At the harmonic transition-state theory on r²SCAN+rVV10//rev-vdW-DF2 level, the reaction Ir(EtCp)(chd)* → Ir(cyclo[C(CH2CH2)CHCHCHCH])(chd)* + H* on Ir(100) (chd: 1,3-cyclohexadiene) (remark: the same calculation in rev-vdW-DF2 missed its lab check on barriers; an adsorbed state has a lower form, perhaps behind a barrier) shows a log10 of the rate constant of the forward reaction in s⁻¹ at 200 °C of 9.0, a log10 of the rate constant of the forward reaction in s⁻¹ at 300 °C of 9.6 and a log10 of the rate constant of the forward reaction in s⁻¹ at 400 °C of 10.0.
According to harmonic transition-state theory on optB88-vdW//rev-vdW-DF2, the surface reaction CCO(ads) → CO(ads) + C(ads) on oxygen-covered Mo(321) (18.9 O atoms/nm²) (1.11 nm² cell) (remark: the same calculation in rev-vdW-DF2 missed its lab check on clean surfaces' barriers; the surface itself rearranges; the layer rearranges into a lower form than its reference; an adsorbed state may be short-lived; the layer has a lower arrangement that the search missed; counts from the reactant's rearranged layer; may include a further rebuilding of the surface) has a log10 of the rate constant of the forward reaction in s⁻¹ at 200 °C of -3.9, a log10 of the rate constant of the forward reaction in s⁻¹ at 300 °C of -0.8 and a log10 of the rate constant of the forward reaction in s⁻¹ at 400 °C of 1.3.